First-principles data

tetragonal ZrO₂, native Zr interstitial / HSE06 hybrid DFT (remark: further charges may be stable) / transition level (4+/3+) above Ev 3.71 eV / transition level (4+/3+) below Ec 2.01 eV / triple donor level (3+/2+) above Ev 3.77 eV / triple donor level (3+/2+) below Ec 1.94 eV / double donor level (2+/1+) above Ev 4.17 eV / double donor level (2+/1+) below Ec 1.55 eV
Tl2InAlS4 (Pmn21) / r2SCAN+rVV10 / nearest-neighbour Al–S distance 2.24 Å / nearest-neighbour In–S distance 2.45 Å / nearest-neighbour Tl–S distance 2.89 Å
LaZn3As3 (Pnma), neutral As vacancy, site 4c at 0.14 0.25 0.57, As-rich / r2SCAN meta-GGA / energy of formation 2.22 eV
Mo₂O₄(P₂O₇) (Pnma, orthorhombic), small hole polaron / r2SCAN meta-GGA / trapping energy E_trap 0.82 eV / trap level above the valence band edge 2.25 eV / lattice distortion energy 1.43 eV / barrier height for site-to-site hopping 0.45 eV
ferroelectric orthorhombic HfO₂, complex formed by a substitutional Si impurity at the Hf site and a substitutional Ta impurity at the Hf site / r2SCAN meta-GGA / double donor level (2+/1+) above Ev 0.14 eV / transition level (1+/1-) above Ev 4.04 eV / double acceptor level (1-/2-) above Ev 4.41 eV
Si₂ON₂ (Cmc2₁, orthorhombic), substitutional As impurity at the Si site / r2SCAN with HSE06 band edges (remark: further charges may be stable) / PL FWHM (300 K, hole capture, initial charge -1) 0.76 eV
Y₂Al (Pnma, orthorhombic), (100) facet, top layer half a plane of Y, then Y and, on the other side, top layer half a plane of Y, then Y and Al / r2SCAN meta-GGA / surface energy averaged over both terminations 1.24 J m⁻² / tensile surface stress averaged over both faces and all in-plane directions 1.0 N/m
AgInS2 (Pna21), (100) surface, ending in AgInS2 over AgInS2 and AgInS2 / r2SCAN meta-GGA / filled surface-state level above Ev 0.21 eV / isotropic part of the surface stress tensor (positive for tension) 0.3 N/m
TiRuRhGa (F4̄3m, cubic), (110) facet, top layer TiRuRhGa, then TiRuRhGa / r2SCAN meta-GGA / perpendicular relaxation of the outermost titanium atoms away from the slab's central plane -0.06 Å / perpendicular relaxation of the outermost ruthenium atoms away from the slab's central plane -0.11 Å / perpendicular relaxation of the outermost rhodium atoms away from the slab's central plane -0.10 Å / perpendicular relaxation of the outermost gallium atoms away from the slab's central plane 0.17 Å
NbS₃-I, S vacancy, lattice site 2i, frac. coords [0.38, 0.38, 0.19] / r2SCAN+rVV10 with HSE06 band edges / 300 K emission peak width (FWHM) for capture of a CBM electron by the +1 charge state 0.30 eV
Sr₂Al₂O₅ (Ima2, orthorhombic), substitutional Cl impurity at the O site, Wyck. 8c, x/a = 0.14, y/b = 0.05, z/c = 0.49 / r2SCAN with HSE06 band edges / ZPL energy for hole capture by the 0 charge state 4.00 eV / structural relaxation energy after a defect of charge 0 captures a hole 1.56 eV / average phonon energy for hole capture in charge state 0 56 meV / lower bound on the electron–phonon coupling strength (Huang–Rhys S) for hole capture at defect charge 0 27.9 / classical hole capture barrier (q = 0) 0.95 eV / free-to-bound emission peak (radiative hole capture, initial q = 0) 2.43 eV
Na₂Ga₂GeSe₆ (Fdd2, orthorhombic), (100) facet, top layer Se, then Ge, from the bulk band edges / HSE06 hybrid DFT / E_vac − E_CBM 4.08 eV